First-principles data

Calculations on the (31-43) twin interface in MoP (WC type) with RPBE (remark: not checked against measurements) yield a grain-boundary energy, γGB of 1.605 J/m². With RPBE, we obtain for the Cu (FCC) Sigma 11 (995)/(-3 -3 13)[1-10] asymmetric tilt GB (remark: the same calculation in r2SCAN missed its lab check; may depend on the cell's size) a grain-boundary energy, γGB of 0.559 J/m². Calculations on the Σ37 (743)[-111] symmetric tilt grain boundary in bcc Nb with RPBE (remark: the same calculation in r2SCAN missed its lab check; may depend on the cell's size) yield a grain-boundary energy, γGB of 0.680 J/m². Calculations on the Σ9 (111)/(-1-15)[1-10] asymmetric tilt grain boundary in rock-salt TiN with r²SCAN (remark: not checked against measurements; a lower structure may exist) yield a grain-boundary energy γGB of 2.459 J/m² and an excess volume per area, ΔV/A of 0.53 angstrom. With GGA-PBEsol, we obtain for the Σ41 (443)[1-10] symmetric tilt grain boundary in CsCl-type NiAl (remark: not checked against measurements) a grain-boundary energy, γGB of 0.884 J/m². With r²SCAN, we obtain for the Σ9 (5 5 11)/(1 1 13)[1-10] asymmetric tilt grain boundary in fcc Al (remark: this method missed its lab check; may depend on the cell's size) a grain-boundary energy γGB of 0.524 J/m² and an excess volume per area, ΔV/A of 0.27 angstrom. Calculations on hcp Ru (10-18)[1-210] symmetric tilt grain boundary with GGA-PBEsol (remark: the same calculation in r2SCAN missed its lab check) yield a grain-boundary energy, γGB of 1.836 J/m². Calculations on the Σ35 (513)[11-2] symmetric tilt grain boundary in fcc Rh with RPBE (remark: the same calculation in r2SCAN missed its lab check) yield a grain-boundary energy, γGB of 1.213 J/m².